DFT results

crystal, space group, functional, result
PaUO4, No. 141, r2SCAN+U shifted to the HSE06 gap, refractive index at 589 nm (across c) 0.34; refractive index at 589 nm (along c) 1.14
CsHgSbTe3, No. 36, r2SCAN+rVV10 shifted to the HSE06 gap, refractive index at 589 nm (along a) 4.93; refractive index at 589 nm (along b) 3.97; refractive index at 589 nm (along c) 3.85
RbHg2VBr8, No. 2, r2SCAN+rVV10 shifted to the HSE06 gap, refractive index at 589 nm (at 31° from b) 1.96; refractive index at 589 nm (at 37° from a) 2.02; refractive index at 589 nm (at 54° from c) 2.17
TlGaSiO4, No. 173, r2SCAN shifted to the HSE06 gap, refractive index at 589 nm (across c) 1.85; refractive index at 589 nm (along c) 1.82
SrGa2I8, No. 12, r2SCAN+rVV10 shifted to the HSE06 gap, refractive index at 589 nm (along b) 2.01; refractive index at 589 nm (at 4° from c) 2.04; refractive index at 589 nm (nearly perpendicular to the bc plane) 2.07
Cs3PdO2, No. 58, r2SCAN+rVV10 shifted to the HSE06 gap, refractive index at 589 nm (along a) 1.74; refractive index at 589 nm (along b) 2.13; refractive index at 589 nm (along c) 1.89
SrYCuSe3, No. 11, r2SCAN+rVV10 shifted to the HSE06 gap, refractive index at 589 nm (at 33° from a) 2.63; refractive index at 589 nm (along b) 2.75; refractive index at 589 nm (at 47° from c) 2.77
KDyP4O12, No. 15, r2SCAN shifted to the HSE06 gap, refractive index at 589 nm (along b) 1.61; refractive index at 589 nm (at 7° from a) 1.61; refractive index at 589 nm (nearly perpendicular to the ab plane) 1.64
CdZn4Te5, No. 156, r2SCAN+rVV10 shifted to the HSE06 gap, refractive index at 589 nm (across c) 2.98; refractive index at 589 nm (along c) 3.04
CaCu2GeSe4, No. 121, r2SCAN shifted to the HSE06 gap, refractive index at 589 nm (across c) 3.21; refractive index at 589 nm (along c) 3.16
Na4ZrMo4O16, I41/a, r2SCAN shifted to the HSE06 gap, refractive index at 589 nm (across c) 2.00; refractive index at 589 nm (along c) 1.98
NaTl2PuI6, R3, r2SCAN+rVV10 shifted to the HSE06 gap, refractive index at 589 nm (across c) 2.06; refractive index at 589 nm (along c) 2.01
Ba3B2S6, No. 12, r2SCAN+rVV10 shifted to the HSE06 gap, refractive index at 589 nm (at 26° from a) 2.05; refractive index at 589 nm (along b) 2.33; refractive index at 589 nm (at 14° from c) 2.34
RbBiZnO3, P21/m, r2SCAN shifted to the HSE06 gap, refractive index at 589 nm (at 32° from a) 1.87; refractive index at 589 nm (at 39° from c) 2.03; refractive index at 589 nm (along b) 2.07
CsScUSe5, No. 63, r2SCAN+rVV10 shifted to the HSE06 gap, refractive index at 589 nm (along a) 2.76; refractive index at 589 nm (along b) 2.56; refractive index at 589 nm (along c) 2.81
BaSc2Te4, No. 63, r2SCAN+rVV10 shifted to the HSE06 gap, refractive index at 589 nm (along a) 3.82; refractive index at 589 nm (along b) 3.67; refractive index at 589 nm (along c) 3.98
RaTlBi, No. 156, r2SCAN shifted to the HSE06 gap+SOC, refractive index at 589 nm (across c) 3.58; refractive index at 589 nm (along c) 3.59
K2CuGeBr5, No. 36, r2SCAN+rVV10 shifted to the HSE06 gap, refractive index at 589 nm (along a) 2.09; refractive index at 589 nm (along b) 2.04; refractive index at 589 nm (along c) 2.02
NbMoS4, No. 35, r2SCAN+rVV10 shifted to the HSE06 gap, refractive index at 589 nm (along a) 3.40; refractive index at 589 nm (along b) 2.43; refractive index at 589 nm (along c) 3.20
VO(H2PO2)2·H2O, No. 15, r2SCAN+U+rVV10 shifted to the HSE06 gap, refractive index at 589 nm (at 28° from c) 1.65; refractive index at 589 nm (at 60° from a) 1.70; refractive index at 589 nm (along b) 1.80
Na2CoH2F8, C2/m, r2SCAN+U shifted to the HSE06 gap, refractive index at 589 nm (at 27° from c) 1.56; refractive index at 589 nm (along b) 1.61; refractive index at 589 nm (at 52° from a) 1.61
Rb2HfSb2O6, No. 12, r2SCAN+rVV10 shifted to the HSE06 gap, refractive index at 589 nm (along c) 1.84; refractive index at 589 nm (along b) 1.93; refractive index at 589 nm (perpendicular to the bc plane) 1.94
RbGaO2, Pbca, r2SCAN shifted to the HSE06 gap, refractive index at 589 nm (along a) 1.73; refractive index at 589 nm (along b) 1.73; refractive index at 589 nm (along c) 1.74
CsGaCl4, Pnma, r2SCAN+rVV10 shifted to the HSE06 gap, refractive index at 589 nm (along a) 1.68; refractive index at 589 nm (along b) 1.67; refractive index at 589 nm (along c) 1.67